Computed values

r2SCAN with HSE06 band edges gives a crystalline HfVN$_2$/amorphous Al$_2$O$_3$ stack, with 2 interfacial O atoms per nm² (remark: a learned potential made the glass; doubtful) a hole barrier of 4.677 eV.
r2SCAN with HSE06 band edges gives a crystalline AuNb/amorphous HfO$_2$ stack, with 2 interfacial O atoms per nm² (remark: a learned potential made the glass; doubtful) a hole barrier of 3.824 eV.